Computed values

When a (11-20)-oriented surface of IrSr<sub>2</sub>Zn (space group R3m) (film 6.5 angstroms in thickness) is calculated with GGA-PBEsol, the electron work function is 3.00 eV.